## InAlBSb3 in Imm2, orthorhombic, neutral Al vacancy, 30-atom cell, from the pure elements
r2SCAN meta-GGA results
formation energy: 1.70 eV

## ZrAg4 in I4/m, (110) surface, 4.6 Å film
r2SCAN meta-GGA results
density of states within about 0.2 eV of the Fermi level: 0.641 states/eV per atom